{"compound": "fifth transition state in the aqueous cleavage of the B-N bond of B(NH2)2-NHB(NH2)2 (a cluster model of boron nitride) by HF with H3O⁺", "system": "3 further explicit waters, etchant at 1 mol/L, its parts already together, associative path; at this point: B-N breaks", "method": "ωB97M-V/SMD//B3LYP-D4", "Wiberg bond order between the central B and the leaving N": 0.13, "IAO charge on the central B atom [e]": 0.95, "IAO atomic charge on the departing N atom [e]": -0.81}
{"compound": "the fourth transition state in the aqueous cleavage of the B-N bond of B(NH2)(OH)-NHB(NH2)2 (a cluster model of boron nitride) by HF", "system": "3 further explicit waters, etchant at 1 mol/L, associative path; at this point: B-N breaks", "method": "ωB97M-V/SMD//B3LYP-D4", "Wiberg bond order between the central B and the leaving N": 0.24, "IAO charge on the central B atom [e]": 0.94, "IAO atomic charge on the departing N atom [e]": -0.78}